First-principles data

The (101̄0) face of CaHgSn (P6₃mc) (8.3 Å film) was studied in r2SCAN meta-GGA, where its surface formation energy equals 0.96 J/m2.